amorphous Si3N4 with 4.3 NH2 and 4.3 NH per nm², reaction [C5H7O2]* + Hf(MeCp)2Me2 → Me* + [C5H7O2]Hf(MeCp)2Me (Hf(MeCp)2Me2 = dimethylbis(methylcyclopentadienyl)hafnium) at a full inhibitor layer of acetylacetone (enol) (bound by Hacac + NH2* → C5H7O2* + NH3; 3.4 per nm²), less one molecule per cell,, 1.16 nm² cell, gas at 10 Pa by transition-state theory on ωB97M-V//r²SCAN+rVV10 (remark: not checked against measurements; from a constrained structure, not a true saddle; its edge-sharing tetrahedra may be unusually reactive; one patch of a glass that a learned potential made; the final products' energy is unknown; the slab has a lower form; with estimated vibrations) -> log10(r_net / s⁻¹) per site at 150 °C, competing reactions neglected -42.3, log10(r_net / s⁻¹) per site at 250 °C, competing reactions neglected -34.8, log10(r_net / s⁻¹) per site at 350 °C, competing reactions neglected -29.7
bare Ru(0001) surface, reaction Ru(EtCp)2 → C14H17Ru* + H* (by C-H scission; Ru(EtCp)2 = bis(ethylcyclopentadienyl)ruthenium) at a full inhibitor layer of aniline (bound by aniline → C6H6N* + ½ H2; 1.9 per nm²), 1.57 nm² periodic slab, gas held at 10 Pa by transition-state theory on optB88-vdW//r²SCAN+rVV10 (remark: not checked against measurements; assumes that the H is carried off; with estimated vibrations) -> log10(r_net / s⁻¹) per site at 150 °C, competing reactions neglected 4.2, log10(r_net / s⁻¹) per site at 250 °C, competing reactions neglected 4.1, log10(r_net / s⁻¹) per site at 350 °C, competing reactions neglected 4.1
bare W(110), reaction MoOCl4 → MoOCl3* + Cl* at a full inhibitor layer of acetic acid (bound by AcOH → C2H3O2* + ½ H2; 7.4 per nm²), 1.48 nm² cell, gas at 10 Pa by transition-state theory on optB88-vdW//r²SCAN+rVV10 (remark: not checked against measurements; each molecule is taken to wait as the bound ion; from a constrained structure, not a true saddle; the adsorbed precursor is ionized, so this holds only at about one per cell; the inhibitors move aside, over an unknown barrier; the product can fall back, so it assumes a further step that takes 1 s; the top may be a constrained point on the way into the layer; with estimated vibrations) -> log10(r_net / s⁻¹) per site at 250 °C, competing reactions neglected -14.7, log10(r_net / s⁻¹) per site at 400 °C, competing reactions neglected -10.0, log10(r_net / s⁻¹) per site at 550 °C, competing reactions neglected -9.1
amorphous SiO2 with 4.1 OH per 100 Å² of surface, reaction O-H* + Ru(tmm)(CO)3 → O-Ru(CO)3(tmm·H)* (Ru(tmm)(CO)3 = tricarbonyl(trimethylenemethane)ruthenium) at a full inhibitor layer of (tert-butyl)(dimethylamino)dimethylsilane (bound by SiMe2(tBu)(NMe2) + H* → SiC6H15* + C2H7N; 2.1 per nm²), less one molecule per cell,, 1.45 nm² periodic slab, gas held at 10 Pa by transition-state theory on rev-vdW-DF2//r²SCAN+rVV10 (remark: not checked against measurements; from a constrained structure, not a true saddle; one patch of a glass that a learned potential made; the product can fall back, so it assumes a further step that takes 1 s; the slab has a lower form; with estimated vibrations) -> log10(r_net / s⁻¹) per site at 150 °C, competing reactions neglected -12.8, log10(r_net / s⁻¹) per site at 250 °C, competing reactions neglected -13.1, log10(r_net / s⁻¹) per site at 350 °C, competing reactions neglected -13.3
amorphous TiO2 with 4.1 OH per 100 Å² of surface, reaction MoCl5 → MoCl4* + Cl* at a full inhibitor layer of aniline (bound by aniline + OH* → C6H6N* + H2O; 2.7 per nm²), less one molecule per cell,, 1.46 nm² periodic slab, gas held at 10 Pa by transition-state theory on HSE06-D3(BJ)//r²SCAN+rVV10 (remark: not checked against measurements; one patch of a glass that a learned potential made; the product can fall back, so it assumes a further step that takes 1 s; with estimated vibrations) -> log10(r_net / s⁻¹) per site at 250 °C, competing reactions neglected -3.3, log10(r_net / s⁻¹) per site at 400 °C, competing reactions neglected -2.7, log10(r_net / s⁻¹) per site at 550 °C, competing reactions neglected -4.6
amorphous HfO2 with 6.7 OH per 100 Å² of surface, reaction O-H* + AlMe2(OiPr) → O-AlMe(OiPr)* + CH4 (AlMe2(OiPr) = isopropoxodimethylaluminium), 1.19 nm² periodic slab, gas held at 10 Pa by transition-state theory on rev-vdW-DF2//r²SCAN+rVV10 (remark: this method missed its lab check on sticking probabilities; includes a rearrangement of the surface; one patch of a glass that a learned potential made; with estimated vibrations) -> log10(r_net / s⁻¹) per site at 150 °C, competing reactions neglected 3.8, log10(r_net / s⁻¹) per site at 250 °C, competing reactions neglected 4.3, log10(r_net / s⁻¹) per site at 350 °C, competing reactions neglected 4.3, log10(r_net / s⁻¹) per site at 450 °C, competing reactions neglected 4.3
bare Mo(110) surface, reaction C2H5S* + H2 → C2H6S + H* at a full inhibitor layer of diethyl sulfide (bound by Et2S → C2H5S* + C2H5*; 2.6 per nm²), 1.54 nm² periodic slab, gas held at 10 Pa by transition-state theory on optB88-vdW//r²SCAN+rVV10 (remark: r2SCAN+rVV10 missed its lab check on layers' densities and losses; the loss may only thin the layer; the reference surface relaxed to a lower form; the saddle may be that of another motion) -> log10(r_net / s⁻¹) per site at 150 °C, competing reactions neglected -17.6, log10(r_net / s⁻¹) per site at 250 °C, competing reactions neglected -11.1, log10(r_net / s⁻¹) per site at 350 °C, competing reactions neglected -8.0, log10(r_net / s⁻¹) per site at 450 °C, competing reactions neglected -6.0
bare Cu(111) surface, reaction HfCp(NMe2)3 → C11H22HfN3* + H* (by C-H scission; HfCp(NMe2)3 = (cyclopentadienyl)tris(dimethylamido)hafnium) at a full inhibitor layer of ethanol (bound by EtOH → C2H5O* + ½ H2; 4.7 per nm²), 1.48 nm² periodic slab, gas held at 10 Pa by transition-state theory on optB88-vdW//r²SCAN+rVV10 (remark: not checked against measurements; a product has no bond to the surface, and might desorb; assumes that the H is carried off; the inhibitors move aside, over an unknown barrier; with estimated vibrations) -> log10(r_net / s⁻¹) per site at 150 °C, competing reactions neglected -8.2, log10(r_net / s⁻¹) per site at 250 °C, competing reactions neglected -7.1, log10(r_net / s⁻¹) per site at 350 °C, competing reactions neglected -6.4
amorphous Al2O3 with 7.2 OH per nm², reaction O-H* + SiH4 → O-SiH3* + H2, 1.11 nm² cell, gas at 10 Pa by transition-state theory on rev-vdW-DF2//r²SCAN+rVV10 (remark: this method missed its lab check on sticking probabilities; a higher saddle may lie on the way; an unconfirmed saddle; an upper limit; from a constrained structure, not a true saddle; includes a surface proton's move; one patch of a glass that a learned potential made; other bonds change too; the slab has a lower form) -> log10(r_net / s⁻¹) per site at 150 °C, competing reactions neglected -3.2, log10(r_net / s⁻¹) per site at 250 °C, competing reactions neglected -2.4, log10(r_net / s⁻¹) per site at 350 °C, competing reactions neglected -1.8, log10(r_net / s⁻¹) per site at 450 °C, competing reactions neglected -1.3
clean TiN(100), reaction [C2H6N]* + Ru(C6H6)(chd) → [C2H6N]Ru(C6H6)* + chd (Ru(C6H6)(chd) = (benzene)(1,3-cyclohexadiene)ruthenium) at a full inhibitor layer of bis(dimethylamino)dimethylsilane (bound by SiMe2(NMe2)2 → SiC4H12N* + C2H6N*; 1.1 per nm²), less one molecule per cell,, 1.78 nm² periodic slab, gas held at 10 Pa by transition-state theory on rev-vdW-DF2//r²SCAN+rVV10 (remark: not checked against measurements; from a constrained structure, not a true saddle; its electronic state is in doubt; the final products' energy is unknown; with estimated vibrations) -> log10(r_net / s⁻¹) per site at 150 °C, competing reactions neglected -37.8, log10(r_net / s⁻¹) per site at 250 °C, competing reactions neglected -30.8, log10(r_net / s⁻¹) per site at 350 °C, competing reactions neglected -26.0
amorphous Ta2O5 with 4.7 OH per nm², reaction O-[C4H12NSi]* + Ru(EtCp)2 → O-Ru(EtCp)* + [C4H12NSi]EtCp (Ru(EtCp)2 = bis(ethylcyclopentadienyl)ruthenium) at a full inhibitor layer of bis(dimethylamino)dimethylsilane (bound by SiMe2(NMe2)2 + H* → SiC4H12N* + C2H7N; 3.1 per nm²), 1.27 nm² cell, gas at 10 Pa by transition-state theory on rev-vdW-DF2//r²SCAN+rVV10 (remark: not checked against measurements; from a constrained structure, not a true saddle; one patch of a glass that a learned potential made; the final products' energy is unknown; the slab has a lower form; with estimated vibrations) -> log10(r_net / s⁻¹) per site at 150 °C, competing reactions neglected -66.2, log10(r_net / s⁻¹) per site at 250 °C, competing reactions neglected -54.0, log10(r_net / s⁻¹) per site at 350 °C, competing reactions neglected -45.7